First-principles data

reaction Ru(MeCp)2* + O* → Ru(cyclo[C(CH2)CHCHCHCH])(MeCp)* + OH* on Ru(0001) precovered with 7.5 O per nm², cell cross-section 1.59 nm^2 by RPBE//rev-vdW-DF2 (remark: the clean surface's cell may differ in width) => transition-state destabilisation relative to the clean surface, both energies referenced to the gas (positive = less stable) 0.24 eV
w-aluminum nitride, pair made of an Y atom occupying an Al lattice site and a Zr atom occupying an Al lattice site (YAl–ZrAl), lowest-energy configuration for each charge state by DD-r²SCAN (remark: not checked against measurements) => lowest principal elastic dipole moment at charge -1 and E_F = E_v (positive sign: defect expands the lattice) 13.1 eV, intermediate principal double-force moment of the defect (elastic dipole, positive = expansive), charge -1, Fermi level at the top of the valence band 42.3 eV, maximum principal elastic dipole, charge -1, E_F − E_VBM = 0 (positive for expansion) 43.9 eV
reaction of aqueous OH⁻ with Si(SiH3)3-Cl (a cluster model of Si after halogen etching) that breaks the Si-Cl bond, associative attack at 1 molar etchant, with 4 more water molecules included explicitly by LC-ωPBE-D3(BJ)/SMD//B3LYP-D4 (remark: this method missed its lab check) => Gibbs free energy of association of the separated reactants into the reactant complex at 25 °C 30.8 kJ mol⁻¹, Gibbs free energy of the intermediate (adduct) relative to the separated reactants at 25 °C 15.6 kJ mol⁻¹, product-complex free energy at 25 °C, referenced to the free reactants -72.3 kJ mol⁻¹
transition state for the gas-phase protolysis reaction SiI(OCH3)3 + HI → SiI2(OCH3)2 + CH3OH, singlet-state reaction by ωB97X-D3(BJ) => r(Si–O) for the bond being broken 1.82 Å, Mayer bond order for the Si-O bond being cleaved 0.75, r(H–I) for the bond being broken 2.24 Å, Mayer bond order for the H-I bond being cleaved 0.22, length of the developing silicon–iodine bond 2.85 Å, Mayer bond order of the forming Si-I bond 0.59
α-cristobalite SiO2(101) with a single-silanol density of 4.9 nm⁻², band of the skeletal bend at C bonded to three C and Ru (mixed with the skeletal bend at Ru bonded to five C and two O; the 4th highest in wavenumber of 4 such; one mode per cell) at the reacting site after the step O-H* + Ru(EtCp)(dmpd) → O-Ru(dmpd)* + EtCpH (dmpd = 2,4-dimethylpentadienyl), supercell cross-section 1.6 nm² by r²SCAN+rVV10 (remark: not checked against measurements; the product may have lower forms) => out-of-plane IR intensity per cell 0.0 km/mol
amorphous InGaZnO4 (a-InGaZnO4), O atom (bonded to 2 In and 1 Ga; 3.98 Å from the defect) at interstitial H (charge +1; as a hydroxyl; nearest metals In at 2.5 Å, Zn at 2.5 Å, Zn at 2.5 Å, Ga at 2.8 Å and Zn at 3.1 Å) by LAK on r²SCAN geometries (remark: such values missed their lab check; a learned potential made the glass) => oxygen-17 quadrupolar coupling C_Q 4.37 MHz
reaction Si2H6* → SiH3SiH2* + H* on Si-terminated IrSi(011) (axes b < a < c) precovered with 2.5 CH2CHCH2 per nm², cell cross-section 1.57 nm^2 by r²SCAN+rVV10//rev-vdW-DF2 (remark: the same calculation in rev-vdW-DF2 missed its lab check on clean surfaces' barriers; the saddle has no imaginary mode on a rigid slab; the saddle is mainly another motion than the bond's breaking; it binds differently on the clean surface) => transition-state destabilisation relative to the clean surface, both energies referenced to the gas (positive = less stable) 0.25 eV
the reaction HCOOH* → HCO* + OH* on Mo(110) precovered with 1.7 C6H6 per nm², 1.75 nm² cell by RPBE//rev-vdW-DF2 (remark: not checked against measurements) => ΔE_r (each adsorbed species calculated separately) -1.22 eV
gas-phase dissociative ionization e⁻ + CoCp(NCMe) → CoCp + MeCN⁺ + 2 e⁻, NCMe: acetonitrile by r²SCAN-D4//ωB97X-D3(BJ) (remark: not checked against measurements; a ground state's spin is unsure) => thermochemical threshold at 0 K 13.65 eV
SiH3N(CH3)2 adsorbed on Si-terminated NbSi2(10-12) precovered with 6.5 Br per nm², cell cross-section 1.53 nm^2 by rev-vdW-DF2 (remark: this method missed its lab check on clean surfaces; the surface itself rearranges; an adsorbed state may be short-lived; it may split as it lands; it binds differently on the clean surface) => change in adsorption energy relative to the clean surface (positive = weaker binding) 1.29 eV
vacuum-separated HfO2 (100) slab containing 6 cation planes and constructed from the non-centrosymmetric orthorhombic structure (space group Pca2_1), c-polar, 1×2 surface cell (51 Å²), clean faces, 2 Lu_Hf + 1 V_O, in the middle of the film by r²SCAN+rVV10 (remark: not checked against measurements; the doped film is only metastable; the k-mesh can miss a band edge; 4f levels left out) => ionisation energy I measured to the upper of the slab's two vacuum levels 7.67 eV, E_vac − E_VBM at the surface with the lower E_vac 7.30 eV, electron affinity E_ea of the termination with the higher vacuum energy 3.78 eV, depth of the conduction band minimum below the lower of the two surface vacuum levels 3.41 eV, calculated VBM–CBM gap (counting any surface states) 3.89 eV
pristine Pd(111), surface Pd atom (bonded to 9 Pd, and to Al of the adsorbate; level with the adsorbate-free surface's top heavy atom; one of 2 alike) beside the adsorbed product of the step AlMe3 → AlMe2* + Me*, areal coverage of 0.95 per square nanometer by PBEsol ΔSCF on r²SCAN+rVV10 geometries (remark: its lab check passed, but had no case like this; the product may have lower forms) => Pd 3d5/2 binding energy (referenced to the Fermi level, calibrated to one measured line) 335.34 eV, XPS chemical shift of Pd 3d5/2 from the substrate component 0.26 eV
beta-Si3N4 (P63/m), Hf on Si's site next to Hf on Si's site, charge -1, spin 1/2, about C1 symmetry, nucleus: Si with 4 N at 1.68 to 1.75 Å, 3.0 Å from the atom with the most spin by r²SCAN on HSE06 geometries => Voronoi spin population of the atom 0.071 electrons
the sublimation 1/4 Ag4(C6H14PSSe)4(s) → AgC6H14PSSe(g) (C6H14PSSe has SMILES CC(C)P(=S)([Se-])C(C)C), molecular crystal, space group P21/c, 4 formula units per primitive cell, an ordered model of a disordered crystal by PBE0-D4//rev-vdW-DF2 (remark: the same calculation in rev-vdW-DF2 missed its lab check on differences between like compounds) => magnitude of the static lattice energy (vibrations neglected) 220.1 kJ mol⁻¹, heat of sublimation at 298 K (approximated as static energy − 2RT) 215.2 kJ mol⁻¹
gaseous WClBr4, name: tetrabromochlorotungsten by G0W0@ωB97X-D3(BJ)//ωB97X-D3(BJ) (remark: not checked against measurements) => electron binding energy of occupied level 7, numbered downward from the highest with degenerate levels taken together 11.4 eV, electron binding energy of occupied level 8, numbered downward from the highest with degenerate levels taken together 12.3 eV, electron binding energy of occupied level 9, numbered downward from the highest with degenerate levels taken together 12.6 eV, electron binding energy of occupied level 10, numbered downward from the highest with degenerate levels taken together 12.8 eV, electron binding energy of occupied level 11, numbered downward from the highest with degenerate levels taken together 13.2 eV, electron binding energy of occupied level 12, numbered downward from the highest with degenerate levels taken together 13.3 eV
Cr (single atom) / free-standing pristine 1L 1T-PtS2 by r²SCAN+rVV10 (remark: this method missed its lab check; at its deepest site the atom has taken the place of one Pt, which it pushed off) => E_bind at the most favourable binding site, free-atom reference, positive when bound 2.74 eV, E_f at the lowest-energy site (μ_Cr = bulk Cr) 1.01 eV
interstitial O near the interface of amorphous HfO2 on amorphous InGaZn4O7, 1.6 Å into the amorphous HfO2 from interface 2, bonded to 1 O at charge +2, bonded to 1 Hf + 1 In + 2 Zn at charge -2 by HSE06 (remark: one site in one model; its depth differs with its charge; this method missed its lab check) => Fermi contact coupling of 17O at the atom carrying the most spin, charge state +2 -42.8 MHz
clean h-La2O3(0001), reaction LaCl3(NH3)2* + 3 H* (on O) → La vacancy holding 3 H + LaCl3(NH3)2(g) at a top La atom (originally bonded to 6 O), 1.20 nm^2 surface supercell by r²SCAN+rVV10 (remark: not checked against measurements; a state may be metastable) => desorption energy of the etching product 4.21 eV
third transition state in the aqueous cleavage of the Si-Si bond of SiH2-SiH2 in the ring SiH2(SiH2)5 (a cluster model of amorphous silicon) by OH⁻, 3 further explicit waters, etchant at 1 mol/L, associative path; at this point: H transfer by ωB97M-V/SMD//B3LYP-D4 => partial charge on the leaving silicon from intrinsic atomic orbital analysis -0.12 e
one adsorbed Zr atom on an Cu(111) substrate by r²SCAN+rVV10 (remark: this method missed its lab check on metal adatoms; functionals disagree on its spin) => adatom adsorption energy, E_ads = E(slab+atom) − E(slab) − E(atom) -4.101 eV
boron nitride (F-43m, no. 216), B-vacancy-assisted migration of B-site Sn, path: the lowest for long-range travel, charge -2 by HSE06 (remark: not checked against measurements) => lowest principal component of the activation elastic dipole tensor, transition state minus the orientation average of the ground state (positive if the crystal expands) -9.6 eV, middle eigenvalue of ΔP = P_saddle − ⟨P_ground state⟩, with ⟨ ⟩ the average over orientations (positive for lattice expansion) -1.2 eV, largest principal value of the saddle-point elastic dipole tensor relative to the orientationally averaged ground-state dipole tensor (positive for lattice expansion) 19.7 eV
amorphous oxide with a metal composition of In:Ga:Zn = 3:1:1, O atom (bonded to 3 In; to 4 In without the defect; 2.84 Å from the defect) at an O vacancy with one H 3.9 Å away (charge +1; as H on metal; the missing O was bonded to 1 In and 3 Zn; the metals nearest to the vacant site are Zn at 2.0 Å, Zn at 2.1 Å, Zn at 2.4 Å, In at 2.5 Å and In at 3.0 Å) by r²SCAN (remark: such values missed their lab check; a learned potential made the glass) => oxygen-17 quadrupolar coupling C_Q 4.56 MHz, η (EFG) 0.23
aqueous oxidation of the Si-Si bond of SiH(OSiH3)2-SiH3 (a cluster model of silicon's native oxide) by peracetic acid with HF, 3 additional explicit water molecules, 1 M preassociated etchant, stepwise oxidation by PBE0-D3(BJ)/SMD//B3LYP-D4 (remark: this method missed its lab check) => Gibbs free energy of association of the separated reactants into the reactant complex at 25 °C 29.0 kJ mol⁻¹, ΔG_TS1 vs. isolated reactants (Si–O bond making plus 3 H transfers, T = 25 °C) 68.5 kJ mol⁻¹, Gibbs free energy of the intermediate (adduct) relative to the separated reactants at 25 °C 63.2 kJ mol⁻¹, Gibbs free energy of TS2 (Si–O formation, Si–Si and O–O cleavage, H transfer) relative to the separated reactants at 25 °C 85.1 kJ mol⁻¹, product-complex free energy at 25 °C, referenced to the free reactants -509.1 kJ mol⁻¹
first transition state in the aqueous cleavage of the Si-O bond of Si(OSiH3)2(OH)-OH (a cluster model of SiO2) by OH⁻, 3 further explicit waters, etchant at 1 mol/L, associative path; at this point: Si-O forms and H transfer by ωB97M-V/SMD//B3LYP-D4 => Si-O Wiberg bond order (bond to the leaving group) 0.73, intrinsic atomic orbital (IAO) charge on the Si center 1.88 e, partial charge on the leaving oxygen from intrinsic atomic orbital analysis -0.90 e, WBI of the forming Si–O bond 0.21
bare GaAs(110), etch step *Ga + *AsH2 + HCl(g) → *Ga-Cl + AsH3(g) (HCl turning AsH2 into AsH3; once the site has reacted with 2 HCl), 1.35 nm² cell by RPBE//r²SCAN+rVV10 (remark: not checked against measurements; a better way to the gas may need less) => energy required to desorb the volatile reaction product -0.25 eV
Be-doped, O-deficient tetragonal HfO2 (P42/nmc) with Be on 3.12% of cation sites and compensating vacancies on 1.56% of O sites, in-plane cell vectors of the polar phase's (001) plane scaled by -2% biaxial strain, own orientation of lowest energy, one special quasi-random Hf31BeO63 cell by GGA-PBEsol (remark: the same calculation in r2SCAN+rVV10 missed its lab check; the tetragonal cell is distorted, and is tetragonal only on average) => energy relative to the polar o-phase (Pca2_1) film 15.6 meV per formula unit
m-hafnium dioxide, pair made of a Sc atom occupying a Hf lattice site and a W atom occupying a Hf lattice site (ScHf–WHf), charge -1, spin 1, about C1 symmetry, nucleus: Hf with 7 O at 2.05 to 2.25 Å, 3.41 Å from the atom with the most spin by r²SCAN on HSE06 geometries (remark: hardly checked against measurements for such a metal; the isotropic part lacks core polarization) => isotropic component of the ¹⁷⁷Hf hyperfine tensor 8.59 MHz, axial part (A∥ − A_iso)/2 of the ¹⁷⁷Hf hyperfine tensor 0.23 MHz
SiH2I2 adsorbed on Si(100)-(2×1), with one NH2 and one H on each dimer, and every NH2 on the same side of the row, coverage 0.85 per nm², reacted: split into SiH2I (on N) and I (unbound), 1 I-Si bond opened by HSE06-D3//r²SCAN+rVV10 (remark: not checked against measurements; other products may be lower) => reactive chemisorption energy, gas-phase reference (negative = exothermic) -0.99 eV
4H-SiC (P63mc), Ti on Si's site next to interstitial C, 4H polytype, charge -1, Cs symmetry, local vibrational mode: the 2nd highest of 3, an asymmetric Si-C-Ti stretch by r²SCAN (remark: may lie within the host's longitudinal optical band) => harmonic isotopic shift Δν relative to ¹²C on ¹³C labeling of the defect's C atom -16.1 cm^-1, harmonic frequency shift on substituting ¹³C for ¹²C at a neighbouring site 1.38 Å from the defect C atom -11.9 cm^-1
a-InGaO (In:Ga = 2:1), O atom (bonded to 3 In and 1 Ga; 2.57 Å from the defect) at interstitial H (charge +1; as a hydroxyl; nearest metals In at 2.4 Å, In at 2.4 Å, In at 3.0 Å, Ga at 3.1 Å and Ga at 3.1 Å) by LAK on r²SCAN geometries (remark: such values missed their lab check; a learned potential made the glass) => oxygen-17 quadrupolar coupling C_Q -1.42 MHz
nitrogen vacancy (V_N) in the vicinity of the HfO2/GaN(0001) interface, 0.9 Å into the GaN from interface 2, the N face, (000-1), of GaN against HfO2, at a site bonded to 3 Ga + 1 Hf, Fermi level at the VBM of GaN, against N2 molecules by HISS (remark: one site in one model; the defect moves or rebonds away from this site; includes a wider rearrangement of the stack; not checked against measurements) => defect formation energy in charge state +3 -6.33 eV, defect formation energy in charge state +2 -2.85 eV
a-GaZnO (Ga:Zn = 2:1), Ga atom (bonded to 4 O and 1 H; to 5 O without the defect; 1.77 Å from the defect) at an O vacancy holding two H (charge 0; as two H on metals; the missing O was bonded to 2 Ga and 2 Zn; nearest metals Zn at 1.7 Å, Ga at 2.0 Å, Ga at 2.2 Å, Zn at 2.4 Å and Zn at 3.5 Å) by LAK on r²SCAN geometries (remark: such values missed their lab check; a learned potential made the glass) => ⁷¹Ga quadrupolar coupling constant C_Q 22.4 MHz